{"compound": "amorphous InGaZnO4 of low density (4.75 g/cm³)", "system": "In atom (neighbours O at 2.05, 2.06, 2.10 and 2.11 Å; nearest metal Zn at 3.07 Å; 2.53 Å from the defect) at an O vacancy (charge +2; the missing O was bonded to 1 In, 1 Ga and 1 Zn; nearest metals Ga at 2.1 Å, In at 2.5 Å, Zn at 2.5 Å, In at 3.3 Å and Ga at 3.4 Å)", "method": "DFT-r2SCAN", "remark": "such values missed their lab check, which had only other elements; a learned potential made the glass; the sign means little, as η is near 1", "¹¹⁵In nuclear quadrupole coupling constant (C_Q) [MHz]": 373, "quadrupolar asymmetry parameter η_Q": 1}